First-principles data

* hydrogen interstitial (H_i) in low-density amorphous InGaZnO4, density 4.75 g/cc, model 3 (168 atoms/cell): HISS + transition-state theory with r²SCAN prefactors (remark: a learned potential made the glass; the activation energy is too high, to judge by measurements) log10 of the defect diffusion coefficient in cm²/s for charge state +1 at 100 °C -24.8, log10 of the defect diffusion coefficient in cm²/s for charge state +1 at 200 °C -19.9, log10 of the defect diffusion coefficient in cm²/s for charge state +1 at 300 °C -16.7, log10 of the defect diffusion coefficient in cm²/s for charge state +1 at 400 °C -14.5
* interstitial H in amorphous In-Sn oxide (In:Sn = 5:1), 155-atom sample no. 3: HSE06 + transition-state theory with r²SCAN prefactors (remark: a learned potential made the glass; the activation energy is too high, to judge by measurements on In-Ga-Zn oxides) log10 of the defect diffusion coefficient in cm²/s for charge state +1 at 100 °C -19.2, log10 of the defect diffusion coefficient in cm²/s for charge state +1 at 200 °C -15.2, log10 of the defect diffusion coefficient in cm²/s for charge state +1 at 300 °C -12.7, log10 of the defect diffusion coefficient in cm²/s for charge state +1 at 400 °C -10.9